[r²SCAN] V2AlC (space group P63/mmc), Bi on Al's site: μ(Bi) = 0 μ_B, defect relaxation volume = 8.7 Å^3, minimum Bi-V distance = 2.76 Å, minimum Bi-Al distance = 3.01 Å
[r²SCAN] Ti2N (space group P4_2/mnm), Bi substitutional on Ti (BiTi): μ(Bi) = 0 μ_B, defect relaxation volume = 11.1 Å^3, minimum Bi-N distance = 2.28 Å, minimum Bi-Ti distance = 2.93 Å